Simulation summary

tetragonal ordered AlP₀.₇₅As₀.₂₅ (space group P-4m2), at a (001) biaxial strain of +1.5%
functional: DFT (PBE)
lattice parameter a: 3.993 Å
cell length c: 10.95 Å

tetragonal niobium antimonide Nb₃Sb (space group P4₂/mmc), Pb at the Sb position, -2.4% equibiaxial strain parallel to (001), Pb doping level 12.5%
functional: DFT (PBE)
remark: doubtful
density of states within about 0.4 eV of the Fermi energy: 0.587 states/eV per atom

Nb4C4N (space group Cm)
functional: DFT (LDA)
remark: doubtful: it includes the strain energy of another functional's geometry
excess enthalpy over a mechanical mixture of I4/m Nb₄N₅ and I4/m Nb₄C₅: -7.800 meV/atom

CoPtNi6Si8 (space group Pm)
functional: PET-OMat-S (machine-learned potential)
E_form: -0.51 eV atom⁻¹

hexagonal MoSSe (space group P6₃mc), 2D form, layer number N = 1
functional: r2SCAN+rVV10
remark: doubtful
ionization potential: 5.48 eV

HfO2 (space group P42/nmc), (100) surface, 8.9 Å film
functional: revPBE
ionization potential: 4.87 eV

tetragonal palladium diarsenide (PdAs₂) (space group I4/mmm), 2D form, 3 layers thick
functional: PBE+D3(BJ)
remark: doubtful
cleaving energy: 1.11 J m-2

Zn4S3Te (space group P3m1)
functional: DFT (PBEsol)
atomic volume: 21.3 Å³/atom

tetragonal hafnium zirconium titanium oxide Hf₂ZrTiO₈ (space group I-4), neutral Ti-site vacancy, 48 atoms per supercell
functional: hybrid DFT (HSE06)
theoretical widest DOS gap near the Fermi level EF: 2.158 eV
theoretical energy separation between the highest filled and lowest empty states: 2.012 eV
cell spin magnetic moment: 4 Bohr magnetons
maximum local spin moment: 0.785 Bohr magnetons

3R-tantalum disulfide, 2D form, 2 layers thick
functional: PBE+rVV10L
density of states within about 0.2 eV of the Fermi energy: 0.745 states/eV per atom

beta-silicon nitride(0001) surface, film thickness 5.9 Å
functional: HSE06@PBE
electron affinity (EA): 3.41 eV
experiment: Si3N4 (amorphous): electron affinity = 2.1 eV

cubic GeNiSi(110) surface (space group F-43m), film thickness 7.9 Å
functional: AM05
work function φ: 4.57 eV

Zn2SSe (space group P3m1)
functional: PBE0@PBE
theoretical widest DOS gap near the Fermi level EF: 3.377 eV
theoretical energy separation between the highest filled and lowest empty states: 3.377 eV

Al₄PAs₂Sb, (11-20)-oriented film, film thickness ~8 Å, plane indexed on the ordered lattice, Bi replacing the outermost Sb atoms
functional: PBE+D4
ionization potential: 5.09 eV

trigonal ordered W₀.₅Mo₀.₅C (space group P-3m1)
functional: PET-OMat-S (machine-learned potential)
E_form: 0.01 eV atom⁻¹

orthorhombic SnSi₅Ge₆ (space group Pmm2), P at the Ge position (site 4 of 4), on 1 of 12 sublattice sites
functional: PET-OMAD-S (machine-learned potential)
substitution energy E_sub: 0.05 eV